Computed values

Q: What does PBE0-D3(BJ) give for gaseous PtF2 (remark: spin-orbit coupling is treated only roughly)?
A: The dipole moment μ is 0.00 D, the E(HOMO) is -8.69 eV, the calculated ΔE$_{HOMO}$-LUMO is 3.47 eV, the E$_{ZPVE}$ is 10.5 kJ/mol, the S° at T = 298 K is 264 J/(mol K) and the harmonic wavenumber of the most intense infrared absorption is 741 cm⁻¹.

Task: estimate the PBE0-D3(BJ) result for gaseous ZrI (remark: spin-orbit coupling is treated only roughly).
Answer: dipole moment μ 4.14 D, E(HOMO) -5.02 eV, calculated ΔE$_{HOMO}$-LUMO 2.93 eV, E$_{ZPVE}$ 1.3 kJ/mol, S° at T = 298 K 272 J/(mol K) and harmonic wavenumber of the most intense infrared absorption 212 cm⁻¹

Q: What does PBE0-D3(BJ) give for gaseous WO2H2?
A: The dipole moment μ is 2.73 D, the E(HOMO) is -9.59 eV, the calculated ΔE$_{HOMO}$-LUMO is 6.13 eV, the E$_{ZPVE}$ is 54.3 kJ/mol, the S° at T = 298 K is 282 J/(mol K) and the harmonic wavenumber of the most intense infrared absorption is 1041 cm⁻¹.

Task: estimate the ωB97M-V without VV10//ωB97X-D3(BJ) result for gaseous YCl3(SMe2) (name: trichloro(dimethyl sulfide)yttrium).
Answer: permanent dipole moment 4.86 D

Q: What does ωB97X-D3(BJ) give for gaseous Ru(SiH2Cl)(cymene)Cl (cymene: p-cymene)?
A: The total dipole moment is 6.89 D.

Q: What does ωB97M-V without VV10//ωB97X-D3(BJ) give for gaseous HfCl2Br (name: bromodichlorohafnium)?
A: The permanent dipole moment is 0.08 D.

Q: What does scalar-relativistic r²SCAN give for an isolated neutral Sb–Cs atom pair (lowest electronic state found, positive when Cs carries the partial positive charge)?
A: The dipole moment at a separation of 1.4 Å is 4.81 D, the dipole moment at a separation of 1.5 Å is 5.01 D, the dipole moment at a separation of 1.6 Å is 5.19 D, the dipole moment at a separation of 1.8 Å is 5.54 D, the dipole moment at a separation of 2 Å is 5.95 D and the dipole moment at a separation of 2.2 Å is 6.41 D.

Task: estimate the ωB97M-V without VV10//ωB97X-D3(BJ) result for gaseous SnF2Br2 (name: dibromodifluorotin).
Answer: permanent dipole moment 2.08 D